{"formula": "bond cleavage in HCHO* to yield CH2* and O* on Ru(0001) with an acetylacetonate adlayer of 2.5 ligands nm⁻²", "case": "1.59 nm² cell, acac: acetylacetonate", "xc": "harmonic transition-state theory on RPBE//rev-vdW-DF2", "remark": "the barrier may be too high, as the path starts above the reactants' lowest state; any barrier to entering the layer is left out", "common logarithm of the reaction probability per surface collision from the gas phase at 300 °C, layer blocking not included": -10.7}